Computed values

Bi_Zr in polar orthorhombic O2Zr (using elemental reference phases for the atomic chemical potentials) was studied in rev-vdW-DF2 with HSE06 band edges (remark: not checked against measurements), where its formation energy ΔEf with the Fermi level at the center of the bandgap equals 7.35 eV and its stable charge state q at midgap EF equals -1 e.

Within HSE06, interstitial hydrogen in amorphous Ga2O3 (sample #8, 180 atoms) (remark: a learned potential made the glass; not checked against measurements; the RPA puts such levels lower in energy) is found to have a depth of the (+1/-1) level below the conduction band edge with each charge state at its most stable site and only the hydride counted at -1 of -0.12 eV and a CTL (+1/-1) depth from the CBM, most stable site at each charge of -0.12 eV.